HSE06 on r2SCAN geometries run on InGaZnO4 in a low-density amorphous state at 4.75 g/cm³, O atom (bonded to 2 Ga and 1 Zn; 3.25 Å from the defect) at an O vacancy (charge 0; the missing O was bonded to 1 In and 2 Ga; nearest metals In at 1.6 Å, Ga at 1.6 Å, Ga at 2.5 Å, Ga at 3.3 Å and Ga at 3.6 Å) (remark: such values missed their lab check; a learned potential made the glass; includes a lasting rearrangement of the glass) finished: ¹⁷O NMR quadrupolar coupling parameter C_Q = 4.89 MHz
r2SCAN on r2SCAN+rVV10 geometries run on M-phase (P21/c) Hf0.5Zr0.5O2 (001) film with 6 layers of metal ions and vacuum on both sides, 1 H2O adsorbed on each side of the slab per 27 Å² cell, alternating Hf and Zr cation planes (remark: the same calculation in r2SCAN+rVV10 missed its lab check) finished: surface energy σ (mean of both faces, relative to the crystal and free H2O at 0 K) = 0.4 J m-2, ΔE_ads per H2O vs. the bare slab (exothermic if negative) = -2.045 eV
r²SCAN run on amorphous ternary oxide containing indium and gallium in a mole ratio of 1 to 1, O atom (bonded to 2 In and 1 Ga; 3.56 Å from the defect) at an O vacancy holding one H (charge -1; as H on metal; the missing O was bonded to 1 In and 2 Ga; nearest metals Ga at 1.9 Å, Ga at 2.0 Å, In at 2.2 Å, In at 3.1 Å and Ga at 3.2 Å) (remark: such values missed their lab check; a learned potential made the glass; it may ionize in a larger cell; metals trap two of the electrons, and in HSE06 such forms are almost never as stable as charge +1) finished: ¹⁷O NMR quadrupolar coupling parameter C_Q = -2.60 MHz, electric field gradient asymmetry parameter = 0.52
B3LYP-D4/C-PCM run on first intermediate in the aqueous cleavage of the Sn-O bond of Sn(OH)3-OSn(OH)3 (a cluster model of SnO2) by F⁻, 4 further explicit waters, etchant at 1 mol/L, a path on which the metal first binds the new group; at this point: with the bond whole and a new group other than water on the metal finished: length of the Sn–O bond to the leaving group = 2.373 Å, internuclear separation R(Sn–F) of the new bond = 2.023 Å, ∠(new bond, bond to LG) = 179 degrees
PBEsol on HSE06 geometries run on beta-Si3N4 (space group P63/m), C on Si's site next to C on Si's site, charge +1, spin 1/2, about Cs symmetry, nucleus: Si with 4 N at 1.73 to 1.79 Å, 1.79 Å from the atom with the most spin (remark: the isotropic part lacks core polarization) finished: isotropic hyperfine interaction with the ²⁹Si nucleus = 27.7 MHz, b(²⁹Si) (A∥ = a + 2b) = -0.65 MHz
ωB97M-V//ωB97X-D3(BJ) run on homogeneous gas-phase ligand metathesis TaBr5 + SiH3N(CH3)2 → Ta(N(CH3)2)Br4 + SiH3Br finished: Eckart-barrier tunneling enhancement factor at the highest saddle point at 100 °C = 1, Eckart-barrier tunneling enhancement factor at the highest saddle point at 200 °C = 1, Eckart-barrier tunneling enhancement factor at the highest saddle point at 300 °C = 1, Eckart-barrier tunneling enhancement factor at the highest saddle point at 400 °C = 1
RPBE//r2SCAN+rVV10 run on bare Ru(0001) slab, inhibitor layer of acetic acid (bound by AcOH → C2H3O2* + ½ H2), 1.57 nm² of surface per supercell (remark: r2SCAN+rVV10 missed its lab check on layers' densities and losses) finished: number of molecules per unit area at saturation (until sites run out or further molecules gain over 1.2 eV less than the first) = 6.3 molecules per nm²
r2SCAN with semicore states run on amorphous In-Ga-Zn oxide (In:Ga:Zn = 1:1:2), O atom (bonded to 1 In and 3 Zn at 1.87 to 2.18 Å), defect-free, quenched sample 1 (remark: such values missed their lab check; a learned potential made the glass) finished: ¹⁷O NMR quadrupolar coupling parameter C_Q = -3.14 MHz
r2SCAN+rVV10 run on M-phase (P21/c) ZrO2 (100) film with 6 layers of metal ions and vacuum on both sides, HF adsorbed on both faces, 1 per 28 Å² on each (remark: not checked against measurements) finished: effective coordination number (ECN) in cation layer 1 from the surface, top and bottom averaged = 5.8, effective coordination number (ECN) in cation layer 2 from the surface, top and bottom averaged = 6.7, effective coordination number (ECN) in cation layer 3 from the surface, top and bottom averaged = 6.7
transition-state theory on ωB97M-V//PBE0-D3(BJ) run on gas-phase reaction ZrCl3(NMe2) → ZrHCl3 + MeN=CH2 (remark: not checked against measurements; the saddle lies below the separated products) finished: log10 of the high-pressure-limit rate constant in s⁻¹ at 200 °C = -7.4, log10 of the high-pressure-limit rate constant in s⁻¹ at 300 °C = -3.8, log10 of the high-pressure-limit rate constant in s⁻¹ at 400 °C = -1.2
optB88-vdW//r2SCAN+rVV10 run on a-Al2O3 (7.2 OH/nm²), bis(ethylbenzene)molybdenum adsorbed on a full inhibitor layer of bis(dimethylamino)dimethylsilane (bound by SiMe2(NMe2)2 + H* → SiC4H12N* + C2H7N; 1.8 per nm²), 1.11 nm² of surface per supercell (remark: not checked against measurements; crowded by its periodic images; one patch of a glass that a learned potential made; the slab has a lower form) finished: energy of molecular adsorption, with negative values meaning bound = -1.08 eV
HSE06 run on elemental silicon, S-vacancy complex (S_Si–Va_Si), charge +1, spin 1/2, about Cs symmetry, nucleus: Si with 3 Si at 2.36 to 2.48 Å, 3.66 Å from the atom with the most spin, mean of 2 alike finished: spin density integrated over the atom's Voronoi cell = 0.030 electrons, s-projected spin magnetization within the atom's PAW sphere = 0.004 electrons, PAW-sphere p spin population of the atom = 0.004 electrons, integrated d spin density inside the atomic PAW sphere = 0.002 electrons
r²SCAN run on F at the Σ9 symmetric tilt grain boundary with [1-10] tilt axis and (221) habit plane in fcc Rh, energetically preferred interstitial position, 0.87 nm² of boundary area per solute atom (remark: this method missed its lab check) finished: segregation energy ΔE_seg from a bulk Rh substitutional site (negative if bound) = -0.78 eV
PBE0-D3(BJ)//ωB97X-D3(BJ) run on gas-phase electron-impact dissociative ionization e + CH3CF2 → CF2⁺ + CH3 + 2e, parent molecule: 1,1-difluoroethyl radical (remark: not checked against measurements) finished: 0 K thermochemical limit for the reaction = 13.93 eV
rev-vdW-DF2 run on the reaction Mo(NH2)(CO)* → Mo(NH)(CO)* + H* on Mo/N-terminated β-Mo2N(001) (remark: this method puts whole depositions too far uphill) finished: energy of reaction with all species adsorbed separately = 0.02 eV
transition-state theory on ωB97M-V//r2SCAN+rVV10 run on amorphous SiO2 with 4.1 OH per nm², reaction MeSO3H → O3SMe* + H* (by O-H scission, opening one of the surface's Si-O bonds; MeSO3H = methanesulfonic acid), 1.45 nm² cell, gas at 10 Pa (remark: r2SCAN+rVV10 missed its lab check on sticking probabilities; a lower path may exist; one patch of a glass that a learned potential made; the product can fall back, so it assumes a further step that takes 1 s; the slab has a lower form; with estimated vibrations) finished: log₁₀ of the net reaction rate per surface site (s⁻¹) at 150 °C, side reactions ignored = -4.5, log₁₀ of the net reaction rate per surface site (s⁻¹) at 250 °C, side reactions ignored = -4.9, log₁₀ of the net reaction rate per surface site (s⁻¹) at 350 °C, side reactions ignored = -6.7, log₁₀ of the net reaction rate per surface site (s⁻¹) at 450 °C, side reactions ignored = -8.0